compound & case & functional & remark & result \\
\hline
pristine Ru(0001) & reaction [C4H10O3P]H* + Ru(EtCp)2 → [C4H10O3P]Ru(EtCp)* + EtCpH (Ru(EtCp)2 = bis(ethylcyclopentadienyl)ruthenium) at a full inhibitor layer of butylphosphonic acid (bound by BuPO3H2 → PC4H10O3* + ½ H2; 5.7 per nm²), less one molecule per cell,, 1.57 nm² slab cell, gas phase at 10 Pa & transition-state theory on r2SCAN+rVV10 & not checked against measurements; from a constrained structure, not a true saddle; the final products' energy is unknown; the reference layer relaxed to a lower form; with estimated vibrations & log10 of the net rate per site in s⁻¹ at 150 °C, ignoring competing reactions -39.4; log10 of the net rate per site in s⁻¹ at 250 °C, ignoring competing reactions -32.2; log10 of the net rate per site in s⁻¹ at 350 °C, ignoring competing reactions -27.2 \\
pristine W(110) & reaction Mo(NtBu)2(NMe2)2 → Mo(NtBu)2(NMe2)* + NMe2* (Mo(NtBu)2(NMe2)2 = bis(tert-butylimido)bis(dimethylamido)molybdenum) at a full inhibitor layer of pyridine (bound by pyridine → C5H4N* + ½ H2; 4.7 per nm²), less one molecule per cell,, 1.48 nm² slab cell, gas phase at 10 Pa & transition-state theory on rev-vdW-DF2//r2SCAN+rVV10 & not checked against measurements; from a constrained structure, not a true saddle; the product can fall back, so it assumes a further step that takes 1 s; with estimated vibrations & log10 of the net rate per site in s⁻¹ at 150 °C, ignoring competing reactions -32.1; log10 of the net rate per site in s⁻¹ at 250 °C, ignoring competing reactions -28.2; log10 of the net rate per site in s⁻¹ at 350 °C, ignoring competing reactions -26.8 \\
non-crystalline SiO2 with 4.1 surface OH groups per square nanometer & reaction O-H* + MoO2Br2 → O-MoO2Br* + HBr, 1.45 nm² slab cell, gas phase at 10 Pa & transition-state theory on optB88-vdW//r2SCAN+rVV10 & r2SCAN+rVV10 missed its lab check on sticking probabilities; one patch of a glass that a learned potential made; the slab has a lower form & log10 of the net rate per site in s⁻¹ at 150 °C, ignoring competing reactions -0.9; log10 of the net rate per site in s⁻¹ at 250 °C, ignoring competing reactions -1.0; log10 of the net rate per site in s⁻¹ at 350 °C, ignoring competing reactions -1.1; log10 of the net rate per site in s⁻¹ at 450 °C, ignoring competing reactions -1.1 \\
bare Cu(111) & reaction RuCp2 → C10H9Ru* + H* (by C-H scission; RuCp2 = bis(cyclopentadienyl)ruthenium) at a full inhibitor layer of butylphosphonic acid (bound by BuPO3H2 → PC4H10O3* + ½ H2; 5.4 per nm²), 1.48 nm² cell, gas at 10 Pa & transition-state theory on r2SCAN+rVV10 & not checked against measurements; a surface atom is drawn up, over an unknown barrier; an inhibitor lifts off the surface, over an unknown barrier; from a constrained structure, not a true saddle; includes a rearrangement of the surface; the final products' energy is unknown; the inhibitors move aside, over an unknown barrier; with estimated vibrations & log10 of the net rate per site in s⁻¹ at 150 °C, ignoring competing reactions -45.7; log10 of the net rate per site in s⁻¹ at 250 °C, ignoring competing reactions -36.9; log10 of the net rate per site in s⁻¹ at 350 °C, ignoring competing reactions -30.9 \\
amorphous HfO2 with 6.7 OH per nm² & reaction OH* + BuCCH → C6H9* + H2O (BuCCH = 1-hexyne), 1.19 nm² cell, gas at 10 Pa & transition-state theory on r2SCAN+rVV10 & this method missed its lab check on sticking probabilities; one patch of a glass that a learned potential made & log10 of the net rate per site in s⁻¹ at 150 °C, ignoring competing reactions -4.3; log10 of the net rate per site in s⁻¹ at 250 °C, ignoring competing reactions -2.9; log10 of the net rate per site in s⁻¹ at 350 °C, ignoring competing reactions -2.0; log10 of the net rate per site in s⁻¹ at 450 °C, ignoring competing reactions -1.4 \\
a-Si3N4 with 4.3 NH2/nm² and 4.3 NH/nm² & reaction [C2H4S2]H* + MoCl5 → [C2H4S2]MoCl4* + HCl at a full inhibitor layer of 1,2-ethanedithiol (bound by ethanedithiol + NH2* → C2H5S2* + NH3; 3.4 per nm²), less one molecule per cell,, 1.16 nm² slab cell, gas phase at 10 Pa & transition-state theory on optB88-vdW//r2SCAN+rVV10 & not checked against measurements; its edge-sharing tetrahedra may be unusually reactive; one patch of a glass that a learned potential made; the reference layer relaxed to a lower form; the slab has a lower form; with estimated vibrations & log10 of the net rate per site in s⁻¹ at 250 °C, ignoring competing reactions 4.1; log10 of the net rate per site in s⁻¹ at 400 °C, ignoring competing reactions 4.0; log10 of the net rate per site in s⁻¹ at 550 °C, ignoring competing reactions 3.6 \\
non-crystalline Al2O3 with 7.2 surface OH groups per square nanometer & reaction O-H* + Mo(NMe2)4 → O-Mo(NMe2)3* + HNMe2 (Mo(NMe2)4 = tetrakis(dimethylamido)molybdenum) at a full inhibitor layer of (dimethylamino)trimethylsilane (bound by SiMe3(NMe2) + H* → SiC3H9* + C2H7N; 2.7 per nm²), 1.11 nm² slab cell, gas phase at 10 Pa & transition-state theory on optB88-vdW//r2SCAN+rVV10 & not checked against measurements; one patch of a glass that a learned potential made; the slab has a lower form; with estimated vibrations & log10 of the net rate per site in s⁻¹ at 150 °C, ignoring competing reactions -24.2; log10 of the net rate per site in s⁻¹ at 250 °C, ignoring competing reactions -20.6; log10 of the net rate per site in s⁻¹ at 350 °C, ignoring competing reactions -18.1 \\
clean TiN(100) surface & reaction Mo(NtBu)2(NMe2)2 → Mo(NtBu)2(NMe2)* + NMe2* (Mo(NtBu)2(NMe2)2 = bis(tert-butylimido)bis(dimethylamido)molybdenum) at a full inhibitor layer of acetylacetone (enol) (bound by Hacac → C5H7O2* + ½ H2; 3.4 per nm²), 1.78 nm² slab cell, gas phase at 10 Pa & transition-state theory on r2SCAN+rVV10 & not checked against measurements; from a constrained structure, not a true saddle; its electronic state is in doubt; the final products' energy is unknown; with estimated vibrations & log10 of the net rate per site in s⁻¹ at 150 °C, ignoring competing reactions -46.4; log10 of the net rate per site in s⁻¹ at 250 °C, ignoring competing reactions -38.9; log10 of the net rate per site in s⁻¹ at 350 °C, ignoring competing reactions -33.8 \\
amorphous WO3 with 4.1 × 10¹⁴ OH/cm² (model of W native oxide) & reaction O-H* + MoCl5 → O-MoCl4* + HCl at a full inhibitor layer of (dimethylamino)trimethylsilane (bound by SiMe3(NMe2) + H* → SiC3H9* + C2H7N; 2.7 per nm²), less one molecule per cell,, 1.46 nm² slab cell, gas phase at 10 Pa & transition-state theory on r2SCAN+rVV10 & not checked against measurements; a product has no bond to the surface, and might desorb; a surface atom is drawn up, over an unknown barrier; from a constrained structure, not a true saddle; may be too low, as electrons probably enter the slab's coarsely sampled conduction band; one patch of a glass that a learned potential made; with estimated vibrations & log10 of the net rate per site in s⁻¹ at 250 °C, ignoring competing reactions -6.7; log10 of the net rate per site in s⁻¹ at 400 °C, ignoring competing reactions -5.3; log10 of the net rate per site in s⁻¹ at 550 °C, ignoring competing reactions -4.3 \\